Formula & Symmetry & Method & Result \\
\hline
PbCdIn2Br6 & P4mm & HSE06 hybrid DFT & calculated minimum direct band gap 3.42 eV; calculated E_g^SOC 2.54 eV; calculated lowest direct bandgap including spin-orbit interaction 2.95 eV \\
Bi2NiSbO8 & Cmmm & HSE06 hybrid DFT & magnitude of the largest Ni magnetic moment within atomic spheres 1.70 μB \\